DFT results

Formula  Space group  Case  Theory  Result
TiZrO4  R-3m, rhombohedral  at 9 GPa  PBEsol  relative change in volume ΔV/V0 -3.176 %
Ti3ReS8  P-6m2, hexagonal  on the lattice of Mo3ReS8  PBE  magnetic moment per atom 0.00 μ_B/atom
CuNi3In2  P-6m2, hexagonal  -1% biaxial strain in the (0001) plane  SevenNet-l3i5 (machine-learned potential)  elastic strain energy 2.333 meV per atom; average of the two in-plane principal stresses (tension taken as positive) -2.383 GPa
half-Heusler ZrCoBi  -  -0.5% uniaxial strain along [001]  GW (G0W0 from PBEsol)  theoretical band gap 1.18 eV